r²SCAN predicts that Pd$_{2}$CoSn$_{4}$ (C2/m) ((001) biaxial strain, ε$_{∥}$ = +3%, ε$_{⊥}$ = 0) has an average nearest-neighbor distance ⟨d$_{NN}$⟩ of 2.641 Å, a distance from palladium to the closest atom in its first coordination shell of 2.748 Å and a first-shell Pd bond distance (max.) of 3.630 Å.
rev-vdW-DF2 predicts that germanous oxide (Cmce) has a direction-averaged hole mass m$_{h}$ (harmonic mean) of 1.167 mₑ.